According to r²SCAN, Sr₃Ga₂O₆ (001) (P2₁/c, no. 14) has a surface energy of 0.6 J/m2.
According to r²SCAN, the (100) surface of CaPt4Ge2 (P42/mnm) has a surface energy of 1.3 J/m2.
At the r2SCAN+rVV10 level, the (101) surface of CaPtSb (Pnma) shows a surface energy of 0.9 J/m2.
According to r²SCAN, the (0001) surface of hexagonal Mg2Ni (P6222) (no spin) has a surface energy of 1.2 J/m2.
According to r²SCAN, the (111) surface of Cu5O2(AsO4)2 (P-1) has a surface energy of 0.6 J/m2.
At the r²SCAN level, AgZn₂AlS₄ (110) (I4̄2m, no. 121) shows a surface energy of 0.6 J/m2.
At the r²SCAN level, Zr₃Cr₂Ga₆ (010) (Pmmn, no. 59) shows a surface energy of 1.6 J/m2.
At the r2SCAN+rVV10 level, Rb₃Hg₄Bi₂ (111) (C2/m, no. 12) shows a surface energy of 0.4 J/m2.